DFT results

SnSeO5 in C2/c, at 6 GPa
functional: HSE06
calculated smallest direct gap: 3.894 eV
median energy of the optical transitions: 11.21 eV

Cu2Ni5Mn in I4/mmm, pressure: 4 GPa
functional: PBEsol
volume: 11 Å³/atom

Pt3Sn2S5Se5 in P3m1, pressure: 2 GPa
functional: rev-vdW-DF2
volume: 20 Å³/atom

Si7Ge2Sn5 in R3m, biaxial ε∥ = -0.8%, (10-10) plane
functional: PBEsol
energy relative to the unstrained cell: 1.459 meV/atom
mean in-plane stress, positive in tension: -1.097 GPa

ZnAt2 in P6_3mc
functional: GAM
remark: doubtful: it includes the strain energy of another functional's geometry
formation energy: -0.4 eV/atom

RbAgSiBr6 in P312
functional: SevenNet-0+D3(BJ) (machine-learned potential)
formation energy: -1.0 eV/atom

Pd12MnHf3 in P4/mmm, strained +4.5% in shear between [001] and [110]
functional: rMS-RPBEl
magnetic moment: 0.3 μB/atom

ordered Ta0.5Nb0.5WRu2Co4 in I4mm
functional: SevenNet-l3i5 (machine-learned potential)
formation energy: -0.1 eV/atom

RhPbF6 in R-3
functional: PBEsol
density of states within about 0.2 eV of the Fermi level: 0.825 states/eV per atom
spin polarisation near the Fermi level: -82.72 %
largest spin moment on one atom: 0.629 μB

AlZn7Eu2 in P-4m2
functional: PBEsol+SOC
magnetic moment: 1.4 μB/atom

Pt2NiAl3 in P-4m2
functional: r²SCAN
lattice constant a: 4.071 Å
lattice constant c: 5.957 Å
density: 8.913 g/cm³
mean distance to the nearest neighbour: 2.520 Å

W2Si3C5 in Imm2, uniaxially strained by -1.5% along [010]
functional: PBEsol
density of states within about 0.2 eV of the Fermi level: 0.413 states/eV per atom
energy relative to the unstrained cell: 2.459 meV/atom
uniaxial stress, positive in tension: -4.237 GPa

Fe5BPb2 in I4/mcm
functional: PET-OMat-S (machine-learned potential)
elastic constant C11: 52.63 GPa
elastic constant C12: 88.16 GPa
elastic constant C13: 69.96 GPa
elastic constant C33: 97.65 GPa
elastic constant C44: -45.09 GPa

Pb4Hg2S5Se in P3m1
functional: r²SCAN
electron effective mass: 0.13 m_e

MnAl (manganese aluminum) in Pm-3m
functional: PBEsol
volume: 12 Å³/atom

Sr2PdH4 in I4/mmm
functional: PBEsol
elastic Debye temperature: 301.4 K